G0W0@ωB97X-D3(BJ)//ωB97X-D3(BJ) gives gaseous GeMe(NMe2) (name: (dimethylamido)(methyl)germanium) (remark: not checked against measurements) a binding energy of the occupied level numbered 10 from the HOMO, degenerate sets counted once of 20.4 eV, a binding energy of the occupied level numbered 11 from the HOMO, degenerate sets counted once of 22.0 eV, a binding energy of the occupied level numbered 12 from the HOMO, degenerate sets counted once of 22.9 eV and a binding energy of the occupied level numbered 13 from the HOMO, degenerate sets counted once of 27.6 eV.